We ran TASK on r2SCAN geometries on InSb (F-43m) with Se replacing 3.12% of the Sb atoms (4.5×10²⁰ cm⁻³) (neutral dopant repeated periodically, cell clamped at the dopant-free r2SCAN+rVV10 lattice, SO coupling ignored) (remark: not checked against measurements) and found that its height of the Fermi level above the conduction band bottom for rigid-band doping of the pure crystal to the same free-electron density is 0.994 eV and its D(E_F) for rigid bands of the pure host at matched electron density is 2.8e+21 per eV per cm³.
We ran r2SCAN meta-GGA on MgZnO2, Pmc2₁ phase, with 6.25% of Mg replaced by Ga (1.3 × 10^21 cm^-3) (neutral dopants arranged periodically in an ordered alloy, fixed undoped r2SCAN cell, without spin-orbit interaction) (remark: not checked against measurements) and found that its height of the Fermi level above the conduction band bottom in the undoped crystal with the same free-electron density and a uniform neutralising background is 1.101 eV.
When α-Ga2O3 (R-3c) with 1.56 at.% of the Ga sublattice occupied by Ta (6.5×10^20 cm^-3) (periodic array of neutral dopants, undoped r2SCAN lattice, site symmetry 1, no SOC) is calculated with r2SCAN meta-GGA (remark: not checked against measurements; another form is close in energy, and other methods may prefer it), the height of the Fermi level above the conduction band bottom in the undoped crystal with the same free-electron density and a uniform neutralising background is 0.885 eV.
We ran TASK on r2SCAN geometries on Zn2SnO4 (P4122) with Ta on 6.25% of the Sn sites (7.7×10²⁰ cm⁻³) (periodic array of neutral dopants, at the undoped r2SCAN lattice, no spin-orbit coupling) (remark: not checked against measurements) and found that its height of the Fermi level above the conduction band bottom in the undoped crystal with the same free-electron density and a uniform neutralising background is 0.893 eV.
We ran HSE06 on r2SCAN geometries on substitutionally Ga-doped Zn2SnO4 (P4122) (12.5% of Zn sites, 3.1×10²¹ cm⁻³) (periodic neutral impurity centers of point group 2, first coordination shell of 6 O, pristine r2SCAN lattice vectors, non-SOC calculation) (remark: not checked against measurements; another form is close in energy, and other methods may prefer it) and found that its height of the Fermi level above the conduction band bottom in the undoped crystal with the same free-electron density and a uniform neutralising background is 2.056 eV.
We ran r2SCAN meta-GGA on orthorhombic MgZnO2 (Pmc2₁) doped with Nb at 3.12% of the Zn sites, i.e. 6.6×10²⁰ Nb per cm³ (neutral dopants arranged periodically in an ordered alloy, fixed undoped r2SCAN cell, without spin-orbit interaction) (remark: not checked against measurements) and found that its E_F relative to the CB edge is 0.733 eV.
We ran LAK on r2SCAN+rVV10 geometries on Si-doped γ-InSe (space group R3m), 2% Si on the In sublattice, 3.4×10²⁰ cm⁻³ (bulk layered material, dopants in the neutral charge state, periodically repeated, on the site beside 3 Se and 1 In below the midplane of its layer (along z), pristine-host r2SCAN+rVV10 cell, 3m point symmetry, without SOC) (remark: not checked against measurements; another form is close in energy, and other methods may prefer it; the sampled k-points may miss some valleys) and found that its height of the Fermi level above the conduction band bottom in the undoped crystal with the same free-electron density and a uniform neutralising background is 0.607 eV.
When Y-doped cubic SrTiO3 (Pm-3m) with 6.25% of the Sr sites substituted (1.0×10²¹ cm⁻³) (neutral dopants in a periodic supercell, undoped r2SCAN lattice parameters, without SOC) is calculated with HSE06 on r2SCAN geometries (remark: not checked against measurements; forms that distort the whole host were lower), the E_F relative to the CB edge is 0.179 eV.